* a-Si₃N₄ with an areal density of 4.3 per nm² for NH₂ and 4.3 per nm² for NH, reaction N-H* + Mn(iPr-amd)2 → N-Mn(iPr-amd)* + HiPr-amd (Mn(iPr-amd)2 = bis(N,N'-diisopropylacetamidinato)manganese), simulation cell cross-section 2.33 nm²: optB88-vdW//r²SCAN+rVV10 (remark: r2SCAN+rVV10 missed its lab check on barriers; a higher saddle may lie on the way; its edge-sharing tetrahedra may be unusually reactive; one patch of a glass that a learned potential made; the slab has a lower form) transition-state energy referenced to the reactants at infinite separation -1.29 eV
* model of the native oxide film on cobalt, wurtzite CoO(0001) with bridging OH at a surface density of 5.7 nm⁻², reaction O-H* + SiMe2(NMe2)2 → O-SiMe2(NMe2)* + HNMe2 (SiMe2(NMe2)2 = bis(dimethylamino)dimethylsilane), simulation cell cross-section 1.40 nm²: HSE06-D3(BJ)//r²SCAN+rVV10 (remark: r2SCAN+rVV10 missed its lab check on barriers; a lower path may exist; includes a rearrangement of the surface) energy barrier with respect to the adsorbed state 1.26 eV
* clean Ru(0001) surface, reaction C5H7N2* + H2O → IMe + OH* at a full inhibitor layer of 1,3-dimethylimidazol-2-ylidene (bound by IMe → C5H7N2* + ½ H2; 3.8 per nm²), supercell area 1.57 nm², p_gas = 10 Pa: transition-state theory on optB88-vdW//r²SCAN+rVV10 (remark: r2SCAN+rVV10 missed its lab check on layers' densities and losses; may be too slow, as its settled product isn't used; with estimated vibrations) log10 of the rate constant from the adsorbed state in s⁻¹ at 250 °C -1.2
* clean W(110) surface, reaction C8H17S* + H2O → OctSH + OH* at a full inhibitor layer of 1-octanethiol (bound by OctSH → C8H17S* + ½ H2; 6.1 per nm²), simulation cell cross-section 1.48 nm²: optB88-vdW//r²SCAN+rVV10 (remark: r2SCAN+rVV10 missed its lab check on layers' densities and losses; a higher saddle may lie on the way) transition-state energy referenced to the reactants at infinite separation 1.15 eV
* uncovered WC(0001) terminated by W, reaction Ru(dmbd)(CO)3 → C9H9O3Ru* + H* (by C-H scission; Ru(dmbd)(CO)3 = tricarbonyl(2,3-dimethylbutadiene)ruthenium), simulation cell cross-section 0.88 nm²: RPBE//r²SCAN+rVV10 (remark: not checked against measurements) reaction energy before product desorption, relative to the separated reactants, with the surface annealed -2.98 eV
* (2×1)-reconstructed Si(100) with each dimer capped by one OH and one H (OH groups all on the same side of the row), reaction O-H* + MoCl5 → O-MoCl4* + HCl at a full inhibitor layer of (dimethylamino)trimethylsilane (bound by SiMe3(NMe2) + H* → SiC3H9* + C2H7N; 3.4 per nm²), less one molecule per cell,, simulation cell cross-section 1.18 nm²: optB88-vdW//r²SCAN+rVV10 (remark: not checked against measurements; an electron may have moved between the precursor and the surface; its electronic state is in doubt) energy barrier with respect to the adsorbed state 1.44 eV
* bare TiN(100), reaction CCTBA → Co2(CO)5(C6H10)* + CO* (CCTBA = dicobalt hexacarbonyl tert-butylacetylene) at a full inhibitor layer of aniline (bound by aniline → C6H6N* + ½ H2; 4.5 per nm²), 1.78 nm² cell, gas at 10 Pa: transition-state theory on r²SCAN+rVV10 (remark: not checked against measurements; from a constrained structure, not a true saddle; with estimated vibrations) Arrhenius activation energy at 250 °C, relative to the adsorbed state 5.06 eV, log10(ν / s⁻¹) of the reaction out of the adsorbed state at 250 °C 12.9, log10 of the rate constant from the adsorbed state in s⁻¹ at 250 °C -35.8, log10 of the reactive sticking probability at 250 °C -49.8
* a-HfO₂ with 6.7 F/nm², reaction F* + HfCl4 → Cl* + HfFCl3 at a full inhibitor layer of aniline (bound by aniline → aniline*; 3.3 per nm²), less one molecule per cell,, supercell area 1.19 nm², p_gas = 10 Pa: transition-state theory on r²SCAN+rVV10 (remark: not checked against measurements; one patch of a glass that a learned potential made; the slab has a lower form; with estimated vibrations) Arrhenius activation energy at 250 °C, relative to the adsorbed state 0.06 eV, log10(ν / s⁻¹) of the reaction out of the adsorbed state at 250 °C 13.1, log10 of the rate constant from the adsorbed state in s⁻¹ at 250 °C 12.5, log10 of the back-reaction rate constant in s⁻¹ at 250 °C 3.6, activation energy from the local Arrhenius slope for gaseous product desorption at 250 °C 2.09 eV, log10 of the attempt frequency for desorption of the volatile product in s⁻¹ at 250 °C 18.2
* clean Mo(110) surface, Mo(CO)6 adsorbed on a full inhibitor layer of 3-hexyne (bound by hexyne → C6H9* + ½ H2; 3.3 per nm²), simulation cell cross-section 1.54 nm²: transition-state theory on r²SCAN+rVV10 (remark: not checked against measurements; with estimated vibrations) k_B T² d ln k_des/dT for molecular desorption at 250 °C 0.37 eV, log10 of the desorption prefactor of the molecularly adsorbed species in s⁻¹ at 250 °C 16.4, base-10 logarithm of the rate constant for desorption of the intact molecule in s⁻¹ at 150 °C 12.0, base-10 logarithm of the rate constant for desorption of the intact molecule in s⁻¹ at 250 °C 12.9
* amorphous InGaZnO₄ film surface with an areal OH density of 6.9/nm², bis(cyclopentadienyl)ruthenium adsorbed, simulation cell cross-section 1.16 nm²: transition-state theory on ωB97M-V//r²SCAN+rVV10 (remark: not checked against measurements; one patch of a glass that a learned potential made; the slab has a lower form) k_B T² d ln k_des/dT for molecular desorption at 250 °C 0.91 eV, base-10 logarithm of the rate constant for desorption of the intact molecule in s⁻¹ at 150 °C 5.7, base-10 logarithm of the rate constant for desorption of the intact molecule in s⁻¹ at 250 °C 7.8, base-10 logarithm of the rate constant for desorption of the intact molecule in s⁻¹ at 350 °C 9.2, base-10 logarithm of the rate constant for desorption of the intact molecule in s⁻¹ at 450 °C 10.1
* Si₀.₅Ge₀.₅(100) with OH on each dimer's Si and H on its Ge, on alternate sides of the row, reaction MoF6 → MoF6* (in which the surface's Si-Ge bond parts), simulation cell cross-section 1.22 nm²: rev-vdW-DF2//r²SCAN+rVV10 (remark: r2SCAN+rVV10 missed its lab check on barriers; a spin crossing wasn't calculated; an electron probably moves on adsorption; its electronic state is in doubt; one random arrangement of the alloy; the path was followed in a higher electronic state) energy barrier with respect to the adsorbed state 0.75 eV
* amorphous TiO2 with 4.1 OH per nm², TiCl4 adsorbed on a full inhibitor layer of (dimethylamino)trimethylsilane (bound by SiMe3(NMe2) + H* → SiC3H9* + C2H7N; 3.4 per nm²), less one molecule per cell,, 1.46 nm² cell: optB88-vdW//r²SCAN+rVV10 (remark: not checked against measurements; includes a rearrangement of the surface; it binds more strongly between the inhibitors; one patch of a glass that a learned potential made) energy change on adsorption of the intact molecule (negative if bound) -0.93 eV
* amorphous SiO2 with 4.1 OH per nm², reaction [C4H12NSi]* + Ru(cymene)(chd) → [C4H12NSi]Ru(cymene)* + chd (Ru(cymene)(chd) = (1,3-cyclohexadiene)(p-cymene)ruthenium) at a full inhibitor layer of bis(dimethylamino)dimethylsilane (bound by SiMe2(NMe2)2 + H* → SiC4H12N* + C2H7N; 2.1 per nm²), 1.45 nm² cell, gas at 10 Pa: transition-state theory on ωB97M-V//r²SCAN+rVV10 (remark: not checked against measurements; a spectator ligand has slipped on or left its metal; no saddle was found; one patch of a glass that a learned potential made; the products lie above the transition state; the slab has a lower form; with estimated vibrations) log10(r_net / s⁻¹) per site at 150 °C, competing reactions neglected -28.7, log10(r_net / s⁻¹) per site at 250 °C, competing reactions neglected -22.9, log10(r_net / s⁻¹) per site at 350 °C, competing reactions neglected -19.0
* hydroxylated hexagonal La₂O₃(0001) (10.0 OH/nm²), reaction [C6H6N]* + MoCl5 → Cl* + [C6H6N]MoCl4 at a full inhibitor layer of aniline (bound by aniline + OH* → C6H6N* + H2O; 3.3 per nm²), simulation cell cross-section 1.20 nm²: optB88-vdW//r²SCAN+rVV10 (remark: not checked against measurements; other bonds change too; the slab has a lower form; the surface has many forms, and lower ones may exist) reaction energy to the adsorbed products, relative to the separated reactants -3.14 eV, ΔE_rxn (separated reactants → separated products) -1.78 eV
* clean Pt(111) surface, reaction [C4H9O3P]H* + MoO2Cl2 → [C4H9O3P]MoO2Cl* + HCl at a full inhibitor layer of butylphosphonic acid (bound by BuPO3H2 → PC4H10O3* + ½ H2; 4.8 per nm²), simulation cell cross-section 1.67 nm²: r²SCAN+rVV10 (remark: not checked against measurements; a chelated product may be lower) reaction energy to the adsorbed products, relative to the separated reactants 0.07 eV, ΔE_rxn (separated reactants → separated products) 0.38 eV
* clean Rh(111) surface, reaction [C6H5N]H* + Ru(EtCp)2 → [C6H5N]Ru(EtCp)* + EtCpH (Ru(EtCp)2 = bis(ethylcyclopentadienyl)ruthenium) at a full inhibitor layer of aniline (bound by aniline → C6H6N* + ½ H2; 3.0 per nm²), less one molecule per cell,, supercell area 0.99 nm², p_gas = 10 Pa: transition-state theory on optB88-vdW//r²SCAN+rVV10 (remark: not checked against measurements; an unconfirmed saddle; its electronic state is in doubt; r2SCAN+rVV10's magnetism here may be an artefact; the separated products may be too high; with estimated vibrations) log10(r_net / s⁻¹) per site at 150 °C, competing reactions neglected -12.1, log10(r_net / s⁻¹) per site at 250 °C, competing reactions neglected -10.0, log10(r_net / s⁻¹) per site at 350 °C, competing reactions neglected -8.6
* clean Cu(111) surface, reaction Si2Cl6 → Si(SiCl3)Cl2* + Cl* at a full inhibitor layer of aniline (bound by aniline → C6H6N* + ½ H2; 5.4 per nm²), less one molecule per cell,, simulation cell cross-section 1.48 nm²: r²SCAN+rVV10 (remark: not checked against measurements) transition-state energy referenced to the reactants at infinite separation 1.45 eV, energy barrier with respect to the adsorbed state 1.89 eV, ΔE_TS = E_TS(with inhibitor) − E_TS(without inhibitor), best site on each surface 1.46 eV, reaction energy to the adsorbed products, relative to the separated reactants -0.49 eV
* hydroxylated (1̄11) surface of monoclinic ZrO₂, with 4.5 bridging OH groups per nm², reaction O-[C3H9Si]* + HfCl4 → O-HfCl3* + [C3H9Si]Cl at a full inhibitor layer of (dimethylamino)trimethylsilane (bound by SiMe3(NMe2) + H* → SiC3H9* + C2H7N; 3.0 per nm²), supercell area 1.33 nm², p_gas = 10 Pa: transition-state theory on HSE06-D3(BJ)//r²SCAN+rVV10 (remark: not checked against measurements; from a constrained structure, not a true saddle; the top may be a constrained point on the way into the layer; with estimated vibrations) log10(r_net / s⁻¹) per site at 150 °C, competing reactions neglected -6.8, log10(r_net / s⁻¹) per site at 250 °C, competing reactions neglected -5.9, log10(r_net / s⁻¹) per site at 350 °C, competing reactions neglected -5.3
* H-capped germanium (100)-(2×1) surface, one H on each atom of the dimers, reaction Ge-H* + MoCl5 → Ge-Cl* + MoHCl4, supercell area 1.28 nm², p_gas = 10 Pa: transition-state theory on rev-vdW-DF2//r²SCAN+rVV10 (remark: this method missed its lab check on sticking probabilities; a lower path may exist; an electron probably moves on adsorption; with estimated vibrations) log10 of the rate constant from the adsorbed state in s⁻¹ at 250 °C 6.3
* ZnO(0001) (wurtzite, hydroxylated, bridging OH 5.6/nm²), reaction Ru(dmbd)(CO)3 → RuC9H10O3* (in which the surface's O-H bond parts; Ru(dmbd)(CO)3 = tricarbonyl(2,3-dimethylbutadiene)ruthenium), simulation cell cross-section 1.08 nm²: r²SCAN+rVV10 (remark: the polar slab has an unscreened field) Bader charge of the reacting O atom at the transition state -1.16 e, Bader charge of the reacting H atom at the transition state 0.59 e, Bader charge of the reacting C atom at the transition state 1.07 e
* model native oxide of Mo (amorphous MoO₃, 4.1 OH per nm²) bearing O-MoO₂Br* from O-H* + MoO₂Br₂ → O-MoO₂Br* + HBr, reaction MoO2Br* + H2 → MoHOBr(OH)*, simulation cell cross-section 1.46 nm²: r²SCAN+rVV10 (remark: not checked against measurements; from a constrained structure, not a true saddle; one patch of a glass that a learned potential made; the precursor's own reaction is doubtful; the reference surface relaxed to a lower form) transition-state energy referenced to the reactants at infinite separation 1.74 eV
* Co(0001) with H at 1 ML in the fcc hollows compared to a-HfO₂ with 6.7 surface OH per nm², initial uptake of MoO2Cl2 with no inhibitor, at 10 Pa precursor: transition-state theory on optB88-vdW//r²SCAN+rVV10 (no better than guessing on published processes) (remark: r2SCAN+rVV10 missed its lab check on sticking probabilities; first steps on ideal surfaces, not a film's selectivity; one patch of a glass that a learned potential made; the limits are for a further step that takes 1 s or no time; this approach missed its lab check on selectivity) lower limit of the decimal logarithm of the uptake rate on Co covered with H relative to that on HfO₂ at 250 °C -25.5, lower limit of the decimal logarithm of the uptake rate on Co covered with H relative to that on HfO₂ at 400 °C -23.4, lower limit of the decimal logarithm of the uptake rate on Co covered with H relative to that on HfO₂ at 550 °C -22.0, upper limit of the decimal logarithm of the uptake rate on Co covered with H relative to that on HfO₂ at 250 °C -14.3, upper limit of the decimal logarithm of the uptake rate on Co covered with H relative to that on HfO₂ at 400 °C -11.8, upper limit of the decimal logarithm of the uptake rate on Co covered with H relative to that on HfO₂ at 550 °C -10.1
* bare cubic TaN(100), distorted, reaction hexyne → C6H9* + H* (by C-H scission, on the surface's metal atoms; hexyne = 3-hexyne), 1.54 nm² cell: r²SCAN+rVV10 (remark: not checked against measurements; a structure isn't fully relaxed; the ideal slab's distortion is peculiar to this cell) reaction energy to the adsorbed products, relative to the separated reactants -3.01 eV
* amorphous Al₂O₃ film surface with an areal OH density of 7.2/nm², reaction C8H11O3Si* + H* → C8H12O3Si at a full inhibitor layer of trimethoxy(phenyl)silane (bound by SiPh(OMe)3 + H* → SiC8H11O2* + CH4O; 1.8 per nm²), simulation cell cross-section 1.11 nm²: transition-state theory on ωB97M-V//r²SCAN+rVV10 (remark: r2SCAN+rVV10 missed its lab check on layers' densities and losses; one patch of a glass that a learned potential made; the slab has a lower form) log10(r_net / s⁻¹) per site at 150 °C, competing reactions neglected -3.1, log10(r_net / s⁻¹) per site at 250 °C, competing reactions neglected 1.5, log10(r_net / s⁻¹) per site at 350 °C, competing reactions neglected 4.5, log10(r_net / s⁻¹) per site at 450 °C, competing reactions neglected 6.7